compound & system & method & remark & result \\
\hline
Cl diffusion along the coincidence interface of Rh(111) with Ti-terminated TiN(111) & matched at 16:13 surface cells, rotated by 13.9°, TiN strained by -0.4% and -0.4% & RPBE & the same calculation in r2SCAN missed its lab check; an idealized interface & vacancy-mediated migration barrier of substitutional Cl on Rh sites along [-101], as an Cl–vacancy pair 2.65 eV; vacancy-mediated migration barrier of substitutional Cl on Rh sites along [1-21], as an Cl–vacancy pair 2.65 eV; Cl interstitial(cy) migration barrier along [-101] 1.79 eV; Cl interstitial(cy) migration barrier along [1-21] 1.79 eV \\
diffusion of Cl along the boundary of a Σ7 (321)[-111] symmetric tilt bicrystal of fcc Rh & - & RPBE & the same calculation in r2SCAN missed its lab check & vacancy-mediated migration barrier of substitutional Cl on Rh sites along [-111], as an Cl–vacancy pair 1.48 eV; vacancy-mediated migration barrier of substitutional Cl on Rh sites along [1-45], as an Cl–vacancy pair 1.61 eV; Cl interstitial(cy) migration barrier along [-111] 0.89 eV; Cl interstitial(cy) migration barrier along [1-45] 0.89 eV \\
Cl transport along the coincidence interface of Rh(111) with β-Si3N4(0001) & surface cell ratio 25:3, misorientation 30°, ε1 = 2% and ε2 = 2% in Si3N4 & DFT-r2SCAN & this method missed its lab check; an idealized interface & vacancy-mediated migration barrier of substitutional Cl on Rh sites along [-101], as an Cl–vacancy pair 3.22 eV; vacancy-mediated migration barrier of substitutional Cl on Rh sites along [1-21], as an Cl–vacancy pair 3.22 eV; Cl interstitial(cy) migration barrier along [-101] 2.90 eV; Cl interstitial(cy) migration barrier along [1-21] 2.90 eV \\